Compound; Symmetry; Case; Functional; Result; measured
Cu6In5AlO12; No. 162; -; r2SCAN+U; "density 6.24 g/cm³; energy above competing phases 34 meV/atom"; -
Ba3LaLu2ScO9; No. 146; -; DFT (r2SCAN); energy of formation -3.4 eV per atom; -
Sc2TeSe2; No. 71; -; AMSET without the carriers' screening of phonons (r2SCAN's bands fitted to HSE06's, with spin-orbit coupling); "share of polar phonons in the pure crystal's scattering of electrons at 300 K 92 %; ratio of the best axis's peak power factor with electrons at 300 K by AMSET to the worst axis's at that doping 1.8; peak power factor with electrons at 300 K by AMSET along the best axis 16.0 μW/(cm K²); conductivity with 10¹⁹ electrons per cm³ at 300 K by AMSET 88 S/cm; mobility with 10¹⁹ electrons per cm³ at 300 K by AMSET 55 cm²/(V s)"; -
TaSiTe; No. 129; -; r2SCAN+D4; energy of formation -0.4 eV per atom; -
SiP; P42/m; -; DFT (r2SCAN); energy of formation -0.1 eV per atom; SiP (Cmc21): formation enthalpy = -62 kJ/mol, or -0.321 eV/atom (298 K, relative to white phosphorus)
Li2WN2; No. 194; -; DFT (r2SCAN); "density 8.61 g/cm³; energy above competing phases 39 meV/atom; cohesive energy 4.94 eV/atom"; -
Tl2Hg2ZnS4; No. 72; -; r2SCAN+rVV10; volume 25 Å³ per atom; -
Mg6TiO8 (210) surface; No. 225; -; DFT (r2SCAN); surface energy 1.7 J/m²; -
TaFe2Ru9Ga2Al4 (-121) surface; No. 2; -; DFT (r2SCAN); work function 4.5 eV; -
Nb2H3; Fdd2; -; DFT (r2SCAN); energy of formation -0.2 eV per atom; -
Pt2VO6; No. 136; -; r2SCAN+U; "largest atomic moment 0.87 μB; magnetisation 0.00 T; lead of parallel spins over the best other order -10 meV per magnetic atom"; -
HfTa3C4; Pm-3m; -; DFT (r2SCAN); bulk modulus 316 GPa; -
Ca2ScTaO6; No. 11; -; DFT (r2SCAN); bulk modulus 166 GPa; -
Gd3ZnO; No. 221; -; Meep, on r2SCAN; "wire-grid extinction ratio at 248 nm 21.7 dB; wire-grid transmittance at 248 nm 43 %"; -
Mg5Al6O14; No. 12; -; DFT (r2SCAN); net moment 0.0 μB per atom; -
Sn2GeTe3; No. 156; temperature: 300; Boltzmann equation in r2SCAN; "mean lattice thermal conductivity at 300 K by the Boltzmann equation in r2SCAN 1.13 W/(m K); lattice thermal conductivity in its worst direction at 300 K by the Boltzmann equation in r2SCAN 0.80 W/(m K); ratio of the best direction's lattice thermal conductivity to the worst's at 300 K by the Boltzmann equation in r2SCAN 1.63; mean width of the phonons, as a share of their frequency, at 300 K by the Boltzmann equation in r2SCAN 3.98 %; share of the lattice thermal conductivity that is tunnelling between modes at 300 K by the Boltzmann equation in r2SCAN 16.34 %"; -
Bi2SnS4; No. 62; -; DFT (r2SCAN); volume 27 Å³ per atom; -
SrIrO3; No. 63; -; hybrid DFT (HSE06); volume 12 Å³ per atom; -
As2Te2S; R-3m; -; r2SCAN+D4; bulk modulus 35 GPa; -
ThNiSn; Pnma; -; DFT (r2SCAN); "shear modulus 45 GPa; Young's modulus 117 GPa"; -
BiScTeO6; No. 163; -; DFT (r2SCAN); energy of formation -2.0 eV per atom; -
Cs3Ag2; No. 12; spin-orbit: if heavy; isotropic Eliashberg theory in r2SCAN; superconducting temperature by isotropic Eliashberg theory in r2SCAN, with any correction for spin-orbit coupling 0.0 K; -
BPON2; No. 9; -; GW (G₀W₀@r2SCAN); calculated band gap 8.3 eV; -
GaAsHI; No. 156; -; HSE06+D3; volume 24 Å³ per atom; -